Computed values

## MoRu4Al3 (P4/mmm)
DFT (PBEsol) results
wavenumber of the lowest-lying optical phonon at the Brillouin zone centre (negative if imaginary): 141.2 1/cm
basal-plane resistivity due to electron-phonon scattering at 300 K: 12.15 uOhm cm
phonon contribution to the c-axis resistivity at 300 K: 16.61 uOhm cm
electron-phonon coupling constant λ: 0.223
electron MFP at 300 K: 14.03 nm

## AuBaSi3 (I4mm)
mBEEF results
formation enthalpy: -0.35 eV/atom

## N3Cl (chlorine azide) (Cmc2_1), at 8 GPa
HSE06+D3 results
remark: without LO-TO splitting
maximum zone-center phonon frequency (no LO-TO splitting): 2382 1/cm

## HfZr2Rh6Ga3 (Immm), at 5 GPa
r2SCAN meta-GGA results
wavenumber of the lowest-lying optical phonon at the Brillouin zone centre (negative if imaginary): 102.8 1/cm

## CuTeTl (P4/nmm)
rVV10 results
formation enthalpy: -0.08 eV/atom

## MoSi2-type Au2Al (I4/mmm)
PET-OMat-S (machine-learned potential) results
remark: without LO-TO splitting
maximum zone-center phonon frequency (no LO-TO splitting): 182 1/cm

## BaAg2SnS4 (I222), -2.4% uniaxial strain along [010]
HSE06 hybrid DFT results
wavenumber of the lowest-lying optical phonon at the Brillouin zone centre (negative if imaginary): 33.79 1/cm

## B27 titanium monosilicide, -0.5% (001) biaxial strain
optB86b-vdW results
DOS near EF (about ±0.2 eV): 0.309 states/eV per atom
energy difference ΔE with respect to the unstrained lattice: 0.783 meV per atom
average in-plane normal stress (+ tensile, − compressive): -1.639 GPa

## BaCa2ZnO4 (Cmmm)
MACE-MPA-0 (machine-learned potential) results
formation enthalpy: -2.39 eV/atom

## Ru3V2 (I4/mmm)
HSE06 hybrid DFT results
formation enthalpy: -0.36 eV/atom

## Nb2Pt (P4/nmm)
r2SCAN meta-GGA results
atomic volume: 17.2 Å3/atom

## Cd2ZnS2Se (Imm2)
DFT (PBEsol) results
formation enthalpy: -0.66 eV/atom

## CuP2Si (I-42d)
r2SCAN meta-GGA results
DOS near EF (about ±0.2 eV): 0.541 states/eV per atom

## Co3Si2 (R-3m)
DFT (PBEsol) results
formation enthalpy: -0.47 eV/atom

## ordered Mg0.5Zn0.25Cd0.25Te (Pm), (001) biaxial strain, ε∥ = +2.4%, ε⊥ = 0
DFT (PBEsol) results
wavenumber of the lowest-lying optical phonon at the Brillouin zone centre (negative if imaginary): 35.45 1/cm

## 2H delafossite copper aluminum oxide, -4.5% strain applied along the [1-100] axis
PET-OMAD-S (machine-learned potential) results
mean κ_lat (T = 300 K): 53.88 W/(m K)
basal-plane (⊥ c) lattice thermal conductivity at T = 300 K: 55.88 W/(m K)
phonon thermal conductivity along the c-axis at 300 K: 49.87 W/(m K)
lattice thermal conductivity (κxx + κyy + κzz)/3 at 300 K with one isotope per element: 54.60 W/(m K)
observed: unstrained CuAlO2 (delafossite, R-3m): thermal conductivity 3.5 W/(m K) (298 K), thermal conductivity 3.5 W/(m K) (298 K, bulk material)

## Sc3S2 (R-3m), +6.75% shear strain between [11-20] and [0001]
HSE12 results
computed energy gap: 0.00 eV

## SrTe2 (I4/mcm)
DFT (PBEsol) results
remark: doubtful: the gap is so narrow that the bands may be crossed or inverted
computed energy gap: 0.07 eV

## ordered Sn0.9Si0.1 (R3m)
r2SCAN meta-GGA results
ρ_calc: 5.402 g/cm3
average nearest-neighbor distance: 2.767 angstrom
cell parameter a: 4.569 angstrom
c: 55.93 angstrom
⟨dNN⟩ (Sn site, 4-fold coordination): 2.809 angstrom

## CuFe2Pt (P4/mmm)
rev-vdW-DF2 results
DOS near EF (about ±0.4 eV): 0.732 states/eV per atom
spin polarization near the Fermi level: -47.58 %
largest local spin magnetic moment μ_spin: 2.780 μB

## BaSiF6 (barium hexafluorosilicate) (Fm-3m)
HSE06 hybrid DFT results
computed minimum direct band gap: 9.068 eV

## GeMgN4Y2 (I-42m)
HSE06 hybrid DFT results
computed minimum direct band gap: 3.147 eV

## ordered Ba0.25Ca0.75Se (Pm-3m)
OFR2 results
effective mass of electrons: 0.41 mₑ

## CdHg5S4Se2 (P1)
rVV10 results
ρ_calc: 7.570 g/cm3
average nearest-neighbor distance: 2.470 angstrom
cell parameter a: 4.202 angstrom
b lattice parameter: 7.483 angstrom
c: 10.48 angstrom
mean separation ⟨d⟩ between mercury and its 2 closest neighbors: 2.486 angstrom